{"compound": "Ag2MgGeS4", "space_group": "I-4", "method": "HSE", "calculated smallest valence-to-conduction band separation at the same k-point [eV]": 2.46, "volumetric mass density [g cm⁻³]": 4.05, "ΔE vs. competing phases [meV per atom]": -14}
{"compound": "Cd4BeTe5", "space_group": "I-4", "method": "HSEsol", "total magnetic moment per atom [μB per atom]": 0.0}
{"compound": "SrTe3O8", "space_group": "C2/c", "method": "HSE", "total magnetic moment per atom [μB per atom]": 0.0}
{"compound": "Nb3Mo3Al2", "space_group": "R32", "method": "r²SCAN", "300 K resistivity of 8-nm-wide square nanowires calculated with the r²SCAN functional [micro-ohm cm]": 134.9}
{"compound": "KTlGeS3", "space_group": "C2/m", "method": "r2SCAN+rVV10", "V/N [A^3/atom]": 27}
{"compound": "Dy3AlS6", "space_group": "Cmc21", "method": "HSE06+D3", "volumetric mass density [g cm⁻³]": 5.42, "ΔE vs. competing phases [meV per atom]": 24}
{"compound": "K5CoO2Se", "space_group": "P4/mmm", "method": "r2SCAN+rVV10", "V/N [A^3/atom]": 27}
{"compound": "rocksalt scandium monosulfide", "system": "spin-orbit: if heavy", "method": "isotropic Eliashberg theory in r2SCAN", "Tc from the isotropic Eliashberg equations using r2SCAN with any SOC correction applied [K]": 8.5}